Simulation summary

Formula, Case, Functional, Remark, Result
InGaZnO4 with an amorphous structure, "Ga atom (bonded to 4 O; 3.96 Å from the defect) at an O vacancy holding one H (charge +1; as H on metal; the missing O was bonded to 2 Ga and 1 Zn; nearest metals Zn at 2.2 Å, Ga at 2.2 Å, Ga at 2.4 Å, Zn at 2.8 Å and Ga at 3.2 Å)", HSE06 on r2SCAN geometries, such values missed their lab check; a learned potential made the glass, quadrupole coupling C_Q of ⁷¹Ga -12.2 MHz
amorphous Ga2O3, "Ga atom (bonded to 4 O at 1.82 to 1.83 Å), defect-free, quenched sample 3", HSE06 on r2SCAN geometries, such values missed their lab check; a learned potential made the glass, quadrupole coupling C_Q of ⁷¹Ga -7.8 MHz
amorphous In-Ga-Zn oxide (In:Ga:Zn = 1:3:2), "Ga atom (neighbours O at 1.80, 1.84, 1.86 and 1.87 Å; nearest metal Zn at 2.92 Å; 2.35 Å from the defect) at interstitial H (charge +1; as a hydroxyl; nearest metals Ga at 2.3 Å, Zn at 2.7 Å, In at 2.7 Å, Ga at 2.9 Å and In at 2.9 Å)", r2SCAN, such values missed their lab check; a learned potential made the glass, quadrupole coupling C_Q of ⁷¹Ga -17.0 MHz; field-gradient asymmetry η 0.32
amorphous Ga-Zn oxide (Ga:Zn = 5:1), "Ga atom (bonded to 4 O; to 5 O without the defect; 2.18 Å from the defect) at an O vacancy (charge 0; the missing O was bonded to 3 Ga; nearest metals Ga at 1.5 Å, Ga at 1.6 Å, Ga at 2.2 Å, Ga at 3.4 Å and Ga at 3.7 Å)", r2SCAN, such values missed their lab check; a learned potential made the glass, quadrupole coupling C_Q of ⁷¹Ga 22.3 MHz; field-gradient asymmetry η 0.72
amorphous In-Ga oxide (In:Ga = 3:1), "Ga atom (neighbours O at 1.82, 1.87, 2.06 and 2.34 Å; H at 1.55 Å; nearest metal Ga at 2.87 Å; 1.55 Å from the defect) at an O vacancy holding two H (charge 0; as two H on metals; the missing O was bonded to 1 In and 2 Ga; nearest metals Ga at 1.9 Å, Ga at 2.0 Å, In at 2.3 Å, In at 3.2 Å and Ga at 3.2 Å)", LAK on r2SCAN geometries, "such values missed their lab check; a learned potential made the glass; the sign means little, as η is near 1", quadrupole coupling C_Q of ⁷¹Ga -34.3 MHz; field-gradient asymmetry η 0.93
amorphous In-Ga-O with In:Ga = 1:5, "Ga atom (bonded to 4 O; to 5 O without the defect; 2.22 Å from the defect) at an O vacancy holding one H (charge +1; as H on metal; the missing O was bonded to 3 Ga; nearest metals Ga at 2.0 Å, Ga at 2.2 Å, Ga at 2.7 Å, Ga at 3.0 Å and Ga at 3.3 Å)", r2SCAN, such values missed their lab check; a learned potential made the glass; includes a lasting rearrangement of the glass, quadrupole coupling C_Q of ⁷¹Ga -25.1 MHz; field-gradient asymmetry η 0.13
amorphous phase of In-Ga-Zn-O with 3:2:1 cation stoichiometry, "Ga atom (bonded to 4 O; 2.65 Å from the defect) at interstitial H (charge +1; as a hydroxyl; nearest metals In at 2.4 Å, In at 2.6 Å, Ga at 2.6 Å, Ga at 2.6 Å and Zn at 2.7 Å)", LAK on r2SCAN geometries, "such values missed their lab check; a learned potential made the glass; the sign means little, as η is near 1", quadrupole coupling C_Q of ⁷¹Ga -13.0 MHz
amorphous phase of In-Ga-Zn-O with 2:2:1 cation stoichiometry, "Ga atom (bonded to 4 O; 2.62 Å from the defect) at interstitial H (charge -1; as H on metal; nearest metals In at 1.7 Å, Ga at 2.5 Å, Ga at 2.6 Å, Ga at 3.3 Å and Ga at 3.3 Å)", r2SCAN, such values missed their lab check; a learned potential made the glass; the structure isn't a minimum in HSE06; usually not the lowest form at this charge, quadrupole coupling C_Q of ⁷¹Ga 34.8 MHz; field-gradient asymmetry η 0.08
amorphous In-Ga-O with In:Ga = 1:1, "Ga atom (bonded to 5 O at 1.83 to 2.12 Å), defect-free quenched configuration #2", r2SCAN, such values missed their lab check; a learned potential made the glass, quadrupole coupling C_Q of ⁷¹Ga -24.2 MHz; field-gradient asymmetry η 0.43